Calculations on Zr–O bond cleavage in Zr(OH)₃-OZr(OH)₃ (a cluster model of ZrO₂) by H₂SO₄ in aqueous solution (3 additional explicit water molecules, 1 M pre-associated etchant, alternative to the lowest pathway found, incoming group binds to the metal first) with LC-ωPBE-D3(BJ)/SMD//B3LYP-D4 (remark: this method missed its lab check; the metal has fewer neighbors than in many solids, so may react far more easily than its film; the metal may hold too few waters; ωB97M-V's barriers on metals are below measured ones; forms with a further bridge, which can be much lower, were left out) yield an activation free energy at 25 °C (largest rise from the reactants or any earlier minimum) of 55.1 kJ/mol.